Calculated properties

formula; system; functional; remark; Gibbs free energy of reaction at 25 °C [kJ mol⁻¹]
aqueous reaction H2O2 + H16Ge10O2 (SMILES [OH][Ge]1([OH])[GeH]2[GeH2][GeH]3[GeH2][GeH]([GeH2]2)[GeH2][GeH]1[GeH2]3) → H2O + H16Ge10O3 (SMILES [OH][Ge]1([OH])[O][GeH]2[GeH2][GeH]3[GeH2][GeH]([GeH2]2)[GeH2][GeH]1[GeH2]3); 1 M undissociated species in pure water, implicit solvent only; LC-ωPBE-D3(BJ)/SMD//B3LYP-D4; checked against only a few measurements; -358.0
process SiH2(NH2)(SiH3) + H2O2 → SiH2(NH2)(OSiH3) + H2O in the aqueous phase; 1 M undissociated species in pure water, implicit solvent only; DLPNO-CCSD(T)/CBS//B3LYP-D4 plus ωB97M-V/SMD solvation; checked against only a few measurements; -543.8